Computed values

compound, case, theory, remark, vertical level above valence band of bixbyite In2O3 (charge +1 to 0) [eV], Franck-Condon shift in the final state of the +1 → 0 charge transition [eV], mass-weighted structural difference between the equilibrium geometries in charge states +1 and 0 [amu^½ Å]
interstitial O near the interface of amorphous Al2O3 on bixbyite In2O3(001), "2.7 Å into the amorphous Al2O3 from interface 2, bonded to 1 Al + 1 In + 1 O at charge +2, bonded to 3 Al at charge -2", HSE06, one site in one model; a metastable level; its depth differs with its charge; this method missed its lab check; includes rebonding, 3.36, 2.36, 14.6